r²SCAN predicts that Ba3W2O6N2 (R-3m) has a density of 6.71 g/cm³ and a cohesive energy of 6.16 eV/atom.
PBE gives PbCu$_2$O$_2$ (C2/c) a density of 7.71 g/cm³, an energy above competing phases of -9 meV/atom and a cohesive energy of 3.93 eV/atom.
r²SCAN+rVV10 predicts that Hg3Re2O8 (C2/m) (no spin) has a density of 7.52 g/cm³ and a cohesive energy of 4.41 eV/atom.
r²SCAN predicts that Ba3AlO4Cl (I4/mcm) has a density of 5.25 g/cm³ and a cohesive energy of 5.37 eV/atom.
r²SCAN+rVV10 gives AcTh$_2$PS$_4$ (Pna2$_1$) a density of 7.24 g/cm³, an energy above competing phases of 60 meV/atom and a cohesive energy of 6.27 eV/atom.
PBE predicts that HfMo (Pm$\bar{3}$m) has a density of 12.40 g/cm³, a cohesive energy of 6.32 eV/atom and a states at Fermi level of 1.92 per eV per atom.
r²SCAN+rVV10 predicts that KTl$_5$S$_3$ (Cm) has a density of 7.27 g/cm³, an energy above competing phases of 3 meV/atom and a cohesive energy of 3.00 eV/atom.
r²SCAN predicts that Zr$_2$AgAl$_3$ (P6$_3$/mmc) has a density of 5.76 g/cm³, an energy above competing phases of -27 meV/atom, a cohesive energy of 4.68 eV/atom and a states at Fermi level of 0.46 per eV per atom.